Simulation summary

1. a-InGaZnO₄ (cooling rate 270 K/ps), O atom (bonded to 1 In, 2 Ga and 1 Zn; 3.59 Å from the defect) at interstitial H (charge -1; as a hydroxyl; nearest metals Ga at 2.4 Å, In at 2.5 Å, Zn at 2.5 Å, In at 2.8 Å and In at 2.8 Å): HSE06 on r2SCAN geometries (remark: such values missed their lab check; a learned potential made the glass; metals trap two of the electrons, and in HSE06 such forms are almost never as stable as charge +1; includes a lasting rearrangement of the glass) ¹⁷O quadrupolar coupling constant C_Q 2.19 MHz